Simulation summary

We ran hybrid DFT (HSE06) on trigonal Ba₃ScTi₂O₉ [#164] and found that its theoretical Eg is 0.0 eV.
When orthorhombic Y₆IrS₄ [#63] is calculated with hybrid DFT (HSE06), the theoretical Eg is 0.0 eV.
When monoclinic C₁₄H₁₄O₂S [#7] is calculated with hybrid DFT (HSE06), the theoretical Eg is 4.8 eV.
When monoclinic KCuPuSe₂S [#11] is calculated with hybrid DFT (HSE06), the theoretical Eg is 0.0 eV.
When trigonal Li₄Zn₂F₉ [#165] is calculated with DFT (r2SCAN), the theoretical Eg is 0.0 eV.
When orthorhombic Ca₂Pt₃Ge₅ [#72] is calculated with DFT (r2SCAN), the theoretical Eg is 0.0 eV.
We ran DFT (r2SCAN) on tetragonal NiCu₅Au₄ [#123] and found that its theoretical Eg is 0.0 eV.
We ran hybrid DFT (HSE06) on triclinic Tl₂SrFeBr₆ [#2] and found that its theoretical Eg is 3.8 eV.
When BaSrNiWO6 [F-43m] is calculated with hybrid DFT (HSE06), the theoretical Eg is 4.5 eV.
We ran hybrid DFT (HSE06) on triclinic Fe₂V₃P₆O₂₄Te [#1] and found that its theoretical Eg is 1.8 eV.
We ran r2SCAN+U on monoclinic CaNi₂O₄ [#13] and found that its theoretical Eg is 0.7 eV.
When monoclinic SiAsS₃ [#12] is calculated with hybrid DFT (HSE06), the theoretical Eg is 2.4 eV.